* In6As5Sb (space group P-1), Se substituting for As (site 2 of 3), 1 in 10: PET-MAD-S 1.6 (machine-learned potential) substitution energy -1.03 eV
* Y₈Co₃CuS₄ (space group Cm, no. 8): r²SCAN formation energy per atom -1.20 eV atom⁻¹
* NbPt₂ (space group Immm, no. 71), Na on the Nb site (Na_Nb), 1 of 9 replaced: r²SCAN+SOC density of electronic states g(E) within roughly 0.4 eV on either side of the Fermi level 0.581 states/eV per atom
* InAl2BP4 (space group Cm): r²SCAN+rVV10 theoretical maximum gap around the Fermi energy 0.730 eV, theoretical occupied-unoccupied gap 0.730 eV
* MgCdZn4O6 (space group P3), neutral Cd interstitial, 36-atom cell, from the pure elements: MS-B86bl (remark: doubtful: it includes the strain energy of another functional's geometry) E_form 4.61 eV
* Cr₃Fe₂Ir₄ (space group Immm, no. 71): PBEsol+DMFT (remark: not the ground state) largest screened d-shell local moment in the paramagnetic phase 1.775 Bohr magnetons, maximum instantaneous local moment of a d shell 2.390 Bohr magnetons, effective mass enhancement 2.803
* YNiO₃ (space group R3̄c, no. 167), neutral Ni-on-Y antisite defect (Ni_Y), 40-atom host supercell: GGA-PBEsol (remark: doubtful: two programs disagree under PBEsol) net magnetic moment of the simulation cell (spin only) 1.157 Bohr magnetons
* USi₃ (space group Pm3̄m, no. 221): TM density of electronic states g(E) within roughly 0.4 eV on either side of the Fermi level 0.773 states/eV per atom
* PtNi₃ (space group C2/m, no. 12), (010) facet, film 5.2 angstroms in thickness: MEAM (force field) specific surface energy 1.93 J m-2
* BaMg2AgZn (space group I4mm), (100) surface, 6.8 Å film: HSE (remark: doubtful: it includes the strain energy of another functional's geometry) specific surface energy 0.63 J m-2
* Ru3CuAl8 (space group Immm): GGA-PBEsol formation energy per atom -0.51 eV atom⁻¹
* SnGe4Se2Te3 (space group R3m), Bi substituting for Se (site 1 of 2), 1 in 8: HSE substitution energy 1.18 eV
* Cd₈SSeTe₆ (space group Cm, no. 8): r²SCAN theoretical maximum gap around the Fermi energy 0.725 eV, theoretical occupied-unoccupied gap 0.725 eV
* IrCo₂Cu₂Al₅ (space group C2/m, no. 12), Ga on the Al site (Ga_Al) (next to 3 Al, 3 Co, 3 Cu and 2 Ir), 1 of 15 replaced: r²SCAN density of electronic states g(E) within roughly 0.4 eV on either side of the Fermi level 0.451 states/eV per atom
* Ce₄Rh₁₂Si (space group Im3̄m, no. 229), neutral Rh-on-Ce antisite defect (Rh_Ce), 34-atom host supercell: GGA-PBEsol density of electronic states g(E) within roughly 0.4 eV on either side of the Fermi level 1.089 states/eV per atom
* K₂CdPbO₄ (space group P2/m, no. 10): MACE-MPA-0 (machine-learned potential) formation energy per atom -1.36 eV atom⁻¹